Calculated properties

DD-RSH-CAM predicts that interstitial O in wurtzite InN [P63mc] (remark: a lower state may be missing; a further charge may be stable; this method missed its lab check) has a minimum stable charge state of 0.00 e.
HSE06-D3(BJ)//r2SCAN+rVV10 gives the reaction SiMe3(NMe2) → SiMe3* + NMe2* (SiMe3(NMe2) = (dimethylamino)trimethylsilane) on amorphous Al2O3 surface with 7.2 F atoms per nm² (1.11 nm² cell) (remark: r2SCAN+rVV10 missed its lab check on barriers; one patch of a glass that a learned potential made; the slab has a lower form) an activation energy Ea referenced to the adsorbed state of 2.18 eV and a ΔE‡ relative to the separated reactants of 0.26 eV.
r2SCAN-D4//PBE0-D3(BJ) predicts that the gas-phase reaction BCl2I → BClI + Cl (remark: not checked against measurements) has a bond dissociation enthalpy (BDE) at 298 K of 473.3 kJ mol⁻¹.
PBE0-D3(BJ)//ωB97X-D3(BJ) predicts that the gas-phase dissociation RuBr(CO)3 → RuBr(CO)2 + CO (remark: not checked against measurements) has a 0 K bond dissociation energy of 1.34 eV.